{"formula": "P6_3mc ZnO with a substitutional Ta_Zn concentration of 8.8×10²⁰ cm⁻³ (2.08% of Zn sites)", "case": "periodic array of neutral dopants, at the undoped r2SCAN lattice, site symmetry 3m, no spin-orbit coupling", "xc": "HSE06 on r²SCAN geometries", "remark": "not checked against measurements; its carriers are neither clearly free nor bound", "mean energy of the second-lowest Ta d level in the conduction band (above the valence band edge) [eV]": 5.39, "bottom of the second-lowest Ta d level in the conduction band (above the valence band edge) [eV]": 5.32, "top of the second-lowest Ta d level in the conduction band (above the valence band edge) [eV]": 5.56, "filling of the second-lowest Ta d level in the conduction band [%]": 0.0, "share on Ta of the second-lowest Ta d level in the conduction band [%]": 48}
{"formula": "SnO2 (P42/mnm) with Ta on 3.12% of the Sn sites (8.6×10²⁰ cm⁻³)", "case": "periodic array of neutral dopants, at the undoped r2SCAN lattice, no spin-orbit coupling", "xc": "DFT-r2SCAN", "remark": "not checked against measurements", "mean energy of the second-lowest Ta d level in the conduction band (above the valence band edge) [eV]": 4.37, "bottom of the second-lowest Ta d level in the conduction band (above the valence band edge) [eV]": 4.16, "top of the second-lowest Ta d level in the conduction band (above the valence band edge) [eV]": 4.52, "filling of the second-lowest Ta d level in the conduction band [%]": 0.0, "share on Ta of the second-lowest Ta d level in the conduction band [%]": 64}
{"formula": "In2O3 (Ia-3) with Ta on 3.12% of the In sites (9.5×10²⁰ cm⁻³)", "case": "periodic array of neutral dopants, site beside 6 O, at the undoped r2SCAN lattice, site symmetry 2, no spin-orbit coupling", "xc": "HSE06 on r²SCAN geometries", "remark": "not checked against measurements; another form is close in energy, and other methods may prefer it", "mean energy of the second-lowest Ta d level in the conduction band (above the valence band edge) [eV]": 5.86, "bottom of the second-lowest Ta d level in the conduction band (above the valence band edge) [eV]": 5.83, "top of the second-lowest Ta d level in the conduction band (above the valence band edge) [eV]": 5.88, "filling of the second-lowest Ta d level in the conduction band [%]": 0.0, "share on Ta of the second-lowest Ta d level in the conduction band [%]": 40}
{"formula": "heavily doped InGaZnO₄ (R3m) in which 1.4×10²¹ tantalum atoms per cm³ replace 11.1% of the indium atoms", "case": "crystal with Ga and Zn in separate layers, periodic array of neutral dopants, at the undoped r2SCAN lattice, no spin-orbit coupling", "xc": "TASK on r²SCAN geometries", "remark": "not checked against measurements; its carriers are neither clearly free nor bound", "mean energy of the second-lowest Ta d level in the conduction band (above the valence band edge) [eV]": 4.50, "bottom of the second-lowest Ta d level in the conduction band (above the valence band edge) [eV]": 4.29, "top of the second-lowest Ta d level in the conduction band (above the valence band edge) [eV]": 5.02, "filling of the second-lowest Ta d level in the conduction band [%]": 0.0, "share on Ta of the second-lowest Ta d level in the conduction band [%]": 62}